Computed values

| compound | symmetry | case | functional | remark | total spin population on the Sb atoms [electrons] | total spin population on the Si atoms [electrons] |
|---|---|---|---|---|---|---|
| diamond cubic Si | Fd-3m | Sb on Si's site next to a vacancy of Si, charge -2, spin 1/2, about D3d symmetry | DD-PBE0 on HSE06 geometries | probably depends on the cell's size; sensitive to the k-mesh | 0.07 | 0.93 |